With SevenNet-0 (machine-learned potential), we obtain for Ag9Li in P4/m a lowest zone-center optical phonon frequency (negative if imaginary) of 65.58 cm⁻¹.

With DFT (PBEsol), we obtain for MgZnLa2Ge2 in Immm a lowest zone-center optical phonon frequency (negative if imaginary) of 68.44 cm⁻¹.

Calculations on UCo2Ge2 in I4/mmm with SevenNet-l3i5 (machine-learned potential) yield a lowest zone-center optical phonon frequency (negative if imaginary) of 59.41 cm⁻¹.

Calculations on Fe2 Ni5 Pt1 in Cmmm with PET-OMat-S (machine-learned potential) yield a lowest zone-center optical phonon frequency (negative if imaginary) of 104.7 cm⁻¹.

With r2SCAN meta-GGA, we obtain for Ti2Cu3Al in Cmmm a lowest zone-center optical phonon frequency (negative if imaginary) of 33.91 cm⁻¹.

With DFT (PBEsol), we obtain for ordered CsAl0.5Ga0.5S2 in C2 a lowest zone-center optical phonon frequency (negative if imaginary) of 31.02 cm⁻¹.

With PET-OMat-S (machine-learned potential), we obtain for Ba1 Cd1 Ga2 Mg1 in F222 a lowest zone-center optical phonon frequency (negative if imaginary) of 55.96 cm⁻¹.

Calculations on Au4 Mg3 Nb1 in P4/mmm with HSE06 hybrid DFT yield a lowest zone-center optical phonon frequency (negative if imaginary) of 46.82 cm⁻¹.

Calculations on Ti2CoSi2 in P4/mbm with SevenNet-0 (machine-learned potential) yield a lowest zone-center optical phonon frequency (negative if imaginary) of 86.66 cm⁻¹.

With DFT (PBEsol), we obtain for Ni5 Ru4 in I4/mmm a lowest zone-center optical phonon frequency (negative if imaginary) of 135.3 cm⁻¹.

Calculations on C1 N3 V1 Zr3 in P4/mmm with DFT (PBEsol) (remark: not the ground state) yield a lowest zone-center optical phonon frequency (negative if imaginary) of 154.3 cm⁻¹.

Calculations on KLaO2 in P63/mmc with SevenNet-l3i5 (machine-learned potential) yield a lowest zone-center optical phonon frequency (negative if imaginary) of 35.07 cm⁻¹.

Calculations on C7H9N in C2/c (at 3 GPa) with rVV10 yield a lowest zone-center optical phonon frequency (negative if imaginary) of 57.06 cm⁻¹.

With PET-OMAD-S (machine-learned potential), we obtain for Co1 O2 Rh2 Se2 in Imma a lowest zone-center optical phonon frequency (negative if imaginary) of 74.74 cm⁻¹.

Calculations on Au1 Mg4 Ni1 Rh2 in R-3m with SevenNet-0 (machine-learned potential) yield a lowest zone-center optical phonon frequency (negative if imaginary) of 73.44 cm⁻¹.

Calculations on Au1 Ca1 Ga1 Zn2 in I4mm with HSE06 hybrid DFT yield a lowest zone-center optical phonon frequency (negative if imaginary) of 53.59 cm⁻¹.

Calculations on ordered Mg0.2Hg0.8Se0.2Te0.8 in Imm2 with PET-OMAD-S (machine-learned potential) yield a lowest zone-center optical phonon frequency (negative if imaginary) of 12.50 cm⁻¹.

Calculations on C3H5ClN2S in P21/c with MACE-MPA-0+D3(BJ) (machine-learned potential) (remark: doubtful: it relaxed to a cell whose proportions differ from the given one's by over 8%) yield a lowest zone-center optical phonon frequency (negative if imaginary) of 39.22 cm⁻¹.

With PET-OMAD-S (machine-learned potential), we obtain for Ag2 Ba2 Hf1 S1 Se4 in Cm a lowest zone-center optical phonon frequency (negative if imaginary) of 20.47 cm⁻¹.

With PET-OMat-S (machine-learned potential), we obtain for Al1 In2 Se4 in I-4 a lowest zone-center optical phonon frequency (negative if imaginary) of 51.15 cm⁻¹.

With Stillinger-Weber (force field), we obtain for Cd3 Hg3 S4 Te2 in P3m1 a lowest zone-center optical phonon frequency (negative if imaginary) of 26.00 cm⁻¹.

With PET-OMAD-S (machine-learned potential), we obtain for ordered AgInTe1.5S0.5 in C2 a lowest zone-center optical phonon frequency (negative if imaginary) of 28.92 cm⁻¹.

With DFT (PBEsol), we obtain for Hg1 Na2 S3 Se1 Si1 in Cm a lowest zone-center optical phonon frequency (negative if imaginary) of 47.09 cm⁻¹, an average high-frequency dielectric constant of 5.811 and a directionally averaged long-wavelength refractive index of 2.410.

Calculations on As8 Hf3 Sc5 in R-3m with DFT (PBEsol) yield a lowest zone-center optical phonon frequency (negative if imaginary) of 79.12 cm⁻¹.